orthorhombic NbNiAs$_{2}$ (space group #62) (r2SCAN structure, axes b < a < c) was studied in HSE06 + Boltzmann transport with a constant mean free path (remark: the same calculation in r2SCAN missed its lab check), where its Hall carrier density at 295 K from the absolute value of the average Hall coefficient equals 1.62 ×10²² cm⁻³ and its μ$_{Hall}$/ℓ (T = 295 K, MFP ℓ in nm) equals 1.50 cm²/Vs.
tetragonal LuRh$_{4}$B$_{4}$ (space group #137) (r2SCAN structure) was studied in r2SCAN+SOC + Boltzmann transport with a constant mean free path (remark: the same calculation in r2SCAN missed its lab check), where its Hall carrier density at 295 K from the absolute value of the average Hall coefficient equals 5.82 ×10²² cm⁻³ and its μ$_{Hall}$/ℓ (T = 295 K, MFP ℓ in nm) equals 0.742 cm²/Vs.
Within HSE06 + Boltzmann transport with a constant mean free path, orthorhombic Y$_{3}$Ru (space group #62) (r2SCAN structure, axes c < a < b) (remark: the same calculation in r2SCAN missed its lab check) is found to have a Hall carrier density at 295 K from the absolute value of the average Hall coefficient of 5.56 ×10²² cm⁻³ and a μ$_{Hall}$/ℓ (T = 295 K, MFP ℓ in nm) of 0.306 cm²/Vs.
hexagonal ZrCo$_{6}$Ge$_{6}$ (space group #191) (r2SCAN structure) was studied in PBEsol + Boltzmann transport with a constant mean free path (remark: the same calculation in r2SCAN missed its lab check; so anisotropic that a polycrystal's value can lie far from the mean), where its Hall carrier density at 295 K from the absolute value of the average Hall coefficient equals 2.77 ×10²² cm⁻³ and its μ$_{Hall}$/ℓ (T = 295 K, MFP ℓ in nm) equals 1.43 cm²/Vs.
hexagonal SrAg$_{5}$ (space group #191) (r2SCAN structure) was studied in HSE06 + Boltzmann transport with a constant mean free path (remark: the same calculation in r2SCAN missed its lab check), where its Hall carrier density at 295 K from the absolute value of the average Hall coefficient equals 3.48 ×10²² cm⁻³ and its μ$_{Hall}$/ℓ (T = 295 K, MFP ℓ in nm) equals 1.52 cm²/Vs.
hexagonal CaGaSn (space group #194) (r2SCAN structure) was studied in HSE06 + Boltzmann transport with a constant mean free path (remark: the same calculation in r2SCAN missed its lab check), where its Hall carrier density at 295 K from the absolute value of the average Hall coefficient equals 0.158 ×10²² cm⁻³ and its μ$_{Hall}$/ℓ (T = 295 K, MFP ℓ in nm) equals 3.92 cm²/Vs.
Within HSE06 + Boltzmann transport with a constant mean free path, CeCo4B4-type YRh$_{4}$B$_{4}$ (r2SCAN structure) (remark: the same calculation in r2SCAN missed its lab check) is found to have a Hall carrier density at 295 K from the absolute value of the average Hall coefficient of 4.06 ×10²² cm⁻³ and a μ$_{Hall}$/ℓ (T = 295 K, MFP ℓ in nm) of 1.10 cm²/Vs.
tetragonal NbTe$_{4}$ (space group #124) (r2SCAN structure) was studied in LAK + Boltzmann transport with a constant mean free path (remark: the same calculation in r2SCAN missed its lab check; without dispersion, so weakly bound layers or chains may lie too far apart; so anisotropic that a polycrystal's value can lie far from the mean), where its Hall carrier density at 295 K from the absolute value of the average Hall coefficient equals 0.411 ×10²² cm⁻³ and its μ$_{Hall}$/ℓ (T = 295 K, MFP ℓ in nm) equals 3.58 cm²/Vs.
Within PBEsol + Boltzmann transport with a constant mean free path, orthorhombic TiRuGe (space group #46) (r2SCAN structure, axes c < a < b) (remark: the same calculation in r2SCAN missed its lab check; so anisotropic that a polycrystal's value can lie far from the mean) is found to have a Hall carrier density at 295 K from the absolute value of the average Hall coefficient of 3.18 ×10²² cm⁻³ and a μ$_{Hall}$/ℓ (T = 295 K, MFP ℓ in nm) of 0.477 cm²/Vs.
tetragonal BaAl$_{2}$Ge$_{2}$ (space group #139) (r2SCAN structure) was studied in r2SCAN+SOC + Boltzmann transport with a constant mean free path (remark: the same calculation in r2SCAN missed its lab check), where its Hall carrier density at 295 K from the absolute value of the average Hall coefficient equals 0.475 ×10²² cm⁻³ and its μ$_{Hall}$/ℓ (T = 295 K, MFP ℓ in nm) equals 2.30 cm²/Vs.
Hf2PdSb3 (space group P-4m2) (r2SCAN structure) was studied in LAK + Boltzmann transport with a constant mean free path (remark: the same calculation in r2SCAN missed its lab check; so anisotropic that a polycrystal's value can lie far from the mean), where its Hall carrier density at 295 K from the absolute value of the average Hall coefficient equals 1.18 ×10²² cm⁻³ and its μ$_{Hall}$/ℓ (T = 295 K, MFP ℓ in nm) equals 2.63 cm²/Vs.
beta-NbPd$_{3}$ (r2SCAN structure, axes c < a < b) was studied in LAK + Boltzmann transport with a constant mean free path (remark: the same calculation in r2SCAN missed its lab check; so anisotropic that a polycrystal's value can lie far from the mean), where its Hall carrier density at 295 K from the absolute value of the average Hall coefficient equals 3.74 ×10²² cm⁻³ and its μ$_{Hall}$/ℓ (T = 295 K, MFP ℓ in nm) equals 0.847 cm²/Vs.